α-cristobalite SiO2(101) with a single-silanol density of 4.9 nm⁻², band of the O-H stretch of OH bonded to Hf and Si (one mode per cell) at the reacting site after the step O-HfCl2(OH)* + H2O → O-HfCl(OH)2* + HCl (earlier: HfCl4 binds at O-H and loses Cl as HCl, then H2O replaces the grafted group's Cl with OH, releasing HCl), cell covering 1.6 square nanometres | DFT (PBEsol) (remark: the product may have lower forms) | avg. bond length (stretching bonds): 0.980 Å